Computed values

According to r2SCAN meta-GGA, ZrAgZn in P6₃/mmc has an elongation of the equilibrium shape of 1, a flatness of the equilibrium shape of 1.18, a share of the equilibrium shape on its main form of face of 49 %, a mean surface energy of the equilibrium shape of 1.556 J/m², a formation energy of a 5 nm particle of 0.026 eV per atom and a sphericity of the equilibrium shape of 0.96.